Calculated properties

## SrTaTeO6 [P-31c, trigonal]
hybrid DFT (HSE06) results
bandgap calculated with spin–orbit coupling (SOC): 0.00 eV

## Y4Au3Al [Pmm2, orthorhombic]
DFT (r2SCAN) results
bandgap calculated with spin–orbit coupling (SOC): 0.00 eV

## KCoOsP2 [I-4m2, tetragonal]
DFT (r2SCAN) results
bandgap calculated with spin–orbit coupling (SOC): 0.00 eV

## V2CoPtH [P4/mmm]
DFT (r2SCAN) results
bandgap calculated with spin–orbit coupling (SOC): 0.00 eV

## TiTa5Nb4 [P4/mmm, tetragonal]
DFT (r2SCAN) results
bandgap calculated with spin–orbit coupling (SOC): 0.00 eV

## MoRh4Pt2 [P1, triclinic]
DFT (r2SCAN) results
bandgap calculated with spin–orbit coupling (SOC): 0.00 eV

## HfTiCu [I4mm, tetragonal]
DFT (r2SCAN) results
bandgap calculated with spin–orbit coupling (SOC): 0.00 eV

## Sr3Pt4As4 [Immm]
DFT (r2SCAN) results
bandgap calculated with spin–orbit coupling (SOC): 0.00 eV

## Ir3Zn5 [Cmmm]
DFT (r2SCAN) results
bandgap calculated with spin–orbit coupling (SOC): 0.00 eV

## Sc6RuIr5 [Cmmm]
DFT (r2SCAN) results
bandgap calculated with spin–orbit coupling (SOC): 0.00 eV

## YRuIrSi2 [I-4m2, tetragonal]
DFT (r2SCAN) results
bandgap calculated with spin–orbit coupling (SOC): 0.00 eV

## PbSn2Po3 [Immm, orthorhombic]
hybrid DFT (HSE06) results
bandgap calculated with spin–orbit coupling (SOC): 0.00 eV

## CuPtCrO6 [P-31c, trigonal]
DFT (r2SCAN) results
bandgap calculated with spin–orbit coupling (SOC): 0.00 eV

## YbCuPb [P6_3/mmc, hexagonal]
DFT (r2SCAN) results
bandgap calculated with spin–orbit coupling (SOC): 0.00 eV

## Ca3Pt2Ge2 [Pbcm, orthorhombic]
DFT (r2SCAN) results
bandgap calculated with spin–orbit coupling (SOC): 0.00 eV

## BaZnP14 [Pnma]
hybrid DFT (HSE06) results
bandgap calculated with spin–orbit coupling (SOC): 1.80 eV

## VCoIrGa [F-43m, cubic]
DFT (r2SCAN) results
bandgap calculated with spin–orbit coupling (SOC): 0.00 eV

## CsUTiTe5 [Pmma, orthorhombic]
r²SCAN+rVV10 results
bandgap calculated with spin–orbit coupling (SOC): 0.00 eV

## Ni8Pt2Sn [C2/m]
DFT (r2SCAN) results
bandgap calculated with spin–orbit coupling (SOC): 0.00 eV

## Zr10AlSnSb4 [I422, tetragonal]
DFT (r2SCAN) results
bandgap calculated with spin–orbit coupling (SOC): 0.00 eV

## Zn2Al2Sn [I4/mmm, tetragonal]
DFT (r2SCAN) results
bandgap calculated with spin–orbit coupling (SOC): 0.00 eV

## Y4TeSeS2 [P2/m, monoclinic]
hybrid DFT (HSE06) results
bandgap calculated with spin–orbit coupling (SOC): 0.00 eV

## Sr2Pd3Sb3 [Immm]
r²SCAN+rVV10 results
bandgap calculated with spin–orbit coupling (SOC): 0.00 eV

## TaNb14Rh [P4/mmm, tetragonal]
DFT (r2SCAN) results
bandgap calculated with spin–orbit coupling (SOC): 0.00 eV